Computed values

[r²SCAN+rVV10] Si(100)-2×1 surface saturated with H–Si–Si–OH dimers, all oriented the same way within a row, surface O atom (bonded to H, and to B of the adsorbate; donating an H bond to O; 0.7 Å above the adsorbate-free surface's top heavy atom) beside reacted BCl3 (split into BCl2HO (with OH from the slab, with no bond to the surface) and Cl (on Si)), coverage 0.85 per nm² (remark: other products may be lower): bond length O-H = 0.99 Å, bond length O-B (to the adsorbate) = 1.33 Å, hydrogen-bond length from H to its acceptor (donated to O) = 1.70 Å
[r²SCAN+rVV10] OH-terminated α-cristobalite SiO2(101) bearing 4.9 single Si–OH groups per square nanometer, surface O atom (bonded to H, and to C of the adsorbate; accepting an H bond from O, donating an H bond to O; 1.2 Å above the adsorbate-free surface's top heavy atom) beside reacted MeCHO (turned into C2H5O2 (with OH from the slab, on Si)), coverage 0.61 per nm² (remark: other products may be lower): bond length O-H = 0.97 Å, bond length O-C (to the adsorbate) = 1.41 Å, hydrogen-bond length from H to its acceptor (donated to O) = 1.92 Å, hydrogen-bond length from H to its acceptor (accepted from O) = 1.88 Å